Calculated properties

At the r²SCAN+rVV10 level, BaSn2Sb2 in Pnma, orthorhombic shows a net magnetic moment μ of 0.00 μB/atom.